Calculated properties

When zinc blende GaN co-doped with 12.5% Zn and 12.5% Ti on the cation sites (fully relaxed, single Ga₃₆Zn₆Ti₆N₄₈ SQS) is calculated with HSE06 on r2SCAN+rVV10 geometries (remark: not checked against measurements), the VBM relative to wurtzite, aligned at the anions is -0.27 eV and the CBO with respect to the wurtzite phase (anion-aligned, positive if higher than in wurtzite) is 0.29 eV.
When the gas-phase dissociative ionization e⁻ + BMeI2 → BI2 + CH3⁺ + 2 e⁻ is calculated with CCSD(T)//ωB97X-D3(BJ) (remark: not checked against measurements), the thermodynamic threshold (T = 0 K) is 14.11 eV.
When the removal of one surface atom as TiF(g) on F-covered TiN(100) at a coverage of 2.8 F atoms/nm², starting from the clean surface (periodic surface cell, 0.71 nm² in area) is calculated with rev-vdW-DF2//r2SCAN+rVV10 (remark: not checked against measurements; an upper bound), the minimum removal energy over the sites sampled, any ligands coming from the surface is 7.94 eV.
When missing O atom with 2 Cl atoms added, near the boundary of amorphous Al₂O₃ on amorphous InGaZnO₄ (0.2 Å into the a-InGaZnO₄ from interface 1) is calculated with HISS (remark: one site in one model; a metastable level in HSE06; the glass itself may hold the carrier; the same calculation in HSE06 missed its lab check), the +2/+1 trap level above the valence band edge of amorphous InGaZnO₄ is 2.57 eV.
When substitutional Ti on the Al site in wurtzite aluminium nitride (P6₃mc, #186) (charge +1, atom: N with 3 Al at 1.91 to 1.93 Å and 1 Ti at 1.92 Å, 1.9 Å from the defect) is calculated with PBEsol ΔSCF on r2SCAN geometries (remark: such values missed their lab check), the change in nitrogen 1s binding energy from its perfect-crystal value is 0.72 eV.
When the reaction Si-O + HF → Si-F + H-O of one molecule with one Si-O bond in Hf₂Si₂O₅N₂ (amorphous) (cleaving one typical 1.68 Å bond, attacked Si center with 2 O and 2 N ligands, leaving O linked to 1 Si and 2 Hf, angles to the bond at the leaving atom 92° and 127°) is calculated with r2SCAN+rVV10 (remark: this method missed its lab check on reaction energies; a learned potential made the glass; other bonds change too; the search is unsure in glasses with a metal; the attacked bond doesn't fully break), the E(product) − E(empty glass) − E(free molecule) is -0.31 eV.
We ran HSE06 + transition-state theory with r2SCAN prefactors on interstitial H in a non-crystalline In-Ga-Zn mixed oxide (In:Ga:Zn = 3:2:1 by moles of metal) (sample average) (remark: a learned potential made the glass; the activation energy is too high, to judge by measurements) and found that its activation energy of the defect's diffusivity at charge +1, 100 to 400 °C is 1.18 eV.
We ran harmonic transition-state theory on r2SCAN+rVV10//rev-vdW-DF2 on the surface reaction Mo(CH₃)Cl₃_ads → MoCl₃_ads + CH₃_ads over Mo(110) (remark: the same calculation in rev-vdW-DF2 missed its lab check on barriers; a bond is so stretched that an adsorbate may be little more than its pieces; further bonds break past the saddle) and found that its 200 °C forward rate constant, log10(k/s⁻¹) is 11.5, its 300 °C forward rate constant, log10(k/s⁻¹) is 11.9 and its 400 °C forward rate constant, log10(k/s⁻¹) is 12.1.
We ran LDA on Pca2₁ ZrO₂ with 6.25% Si on the cation sites ((001) film, -2% biaxial strain, Zr₃₀Si₂O₆₄ SQS cell, homogeneous polarization switching via Pbcm with O crossing the cation planes) (remark: the same calculation in r2SCAN+rVV10 missed its lab check; real films switch at far lower fields) and found that its intrinsic E_c from the steepest slope of the path (forward) is 15.9 MV/cm and its homogeneous-switching coercive field from the path's steepest slope, backward is 15.5 MV/cm.
When the Hf vacancy in ordered Hf₀.₅Zr₀.₅O₂ (Pc, #7) (polar orthorhombic phase, Hf and Zr in alternate (001) planes, charge -3, spin 1/2, about C1 symmetry, nucleus: Zr with 7 O at 2.00 to 2.31 Å, 2.14 Å from the atom with the most spin) is calculated with r2SCAN on HSE06 geometries (remark: this charge is never the stable one; the isotropic part is numerically unsure by about 3 MHz; the isotropic part lacks core polarization; in a test radical the isotropic part was over 25% off the all-electron value), the isotropic component of the ⁹¹Zr hyperfine tensor is 11.1 MHz.
We ran ωB97M-V//r2SCAN+rVV10 on the reaction O-H* + Hf(MeCp)2Me2 → O-Hf(MeCp)Me2* + MeCpH (Hf(MeCp)2Me2 = dimethylbis(methylcyclopentadienyl)hafnium) at a full inhibitor layer of butanethiol (bound by BuSH + OH* → C4H9S* + H2O; 3.3 per nm²) on amorphous HfO₂ surface bearing 6.7 OH groups per nm² (1.19 nm² of surface per supercell) (remark: not checked against measurements; a surface atom is drawn up, over an unknown barrier; one patch of a glass that a learned potential made) and found that its ΔE_r for forming the adsorbed products from the non-interacting reactants is 1.58 eV.
We ran HSE06 ΔSCF on an O atom (bonded to 2 Si at 1.68 Å with an angle of 145°; 3.7 Å from the defect's centre; 2.7 Å into the amorphous Si4O5N2 from the interface) at interstitial H (charge +1; 4.9 Å into the amorphous Si4O5N2 from the interface) in a stack of Si₄O₅N₂ layer on the (001) surface of silicon (remark: atoms' shifts narrowly missed their lab check; one small model of the interface) and found that its O 1s core-level shift relative to the same atom in the defect-free structure is 0.47 eV.
We ran B2GP-PLYP-D3(BJ)//ωB97X-D3(BJ) on the gas-phase ion-pair formation e⁻ + Ni(CO)2(NCMe) → Ni(CO)(NCMe)⁻ + CO⁺ + e⁻ (NCMe: acetonitrile) (remark: not checked against measurements; the double hybrid and the other functionals disagree; spin-contaminated) and found that its thermodynamic threshold (T = 0 K) is 17.35 eV.
When Co(CO)(NO)(OH₂)(g) dissociating to Co(NO)(OH₂)(g) and CO(g) is calculated with PBE0-D3(BJ)//ωB97X-D3(BJ) (remark: not checked against measurements), the 0 K bond dissociation energy is 1.56 eV.
When the reaction CH3CH2CH2CH2* → CH3CH2CH2CH* + H* on Ru(10-15) is calculated with harmonic transition-state theory on r2SCAN+rVV10//rev-vdW-DF2 (remark: the same calculation in rev-vdW-DF2 missed its lab check on barriers), the 200 °C forward rate constant, log10(k/s⁻¹) is 8.7, the 300 °C forward rate constant, log10(k/s⁻¹) is 9.5, the 400 °C forward rate constant, log10(k/s⁻¹) is 10.0 and the log10 of the reverse rate constant in s⁻¹ at 300 °C, per site at unit coverages is 6.6.
We ran ωB97M-V//ωB97X-D3(BJ) on the gas-phase dissociation AlMe(O2CH) → Al(O2CH) + CH3 (remark: not checked against measurements) and found that its 0 K bond dissociation energy is 1.69 eV.